First-principles data

At the TASK level, CN (space group Pnnm) (at 4 GPa) shows a theoretical lowest direct band-gap energy E_dir of 5.189 eV.